{"formula": "MgPdAl", "sg": "Imma, no. 74", "xc": "DFT (r2SCAN)", "nearest neighbours (Pd–Al) [Å]": 2.57, "nearest neighbours (Mg–Pd) [Å]": 2.91}
{"formula": "Sr3Ni3Si7", "sg": "Amm2, no. 38", "xc": "DFT (r2SCAN)", "nearest neighbours (Ni–Si) [Å]": 2.30, "nearest neighbours (Sr–Si) [Å]": 3.11}
{"formula": "CsAgMnCl6", "sg": "P312", "xc": "r2SCAN+U+rVV10", "nearest neighbours (Mn–Cl) [Å]": 2.47, "nearest neighbours (Ag–Cl) [Å]": 2.53, "nearest neighbours (Cs–Cl) [Å]": 3.43}
{"formula": "PaGeO4Cl", "sg": "C2/m, no. 12", "xc": "DFT (r2SCAN)", "nearest neighbours (Ge–O) [Å]": 1.73, "nearest neighbours (Pa–O) [Å]": 2.09, "nearest neighbours (Pa–Cl) [Å]": 2.82}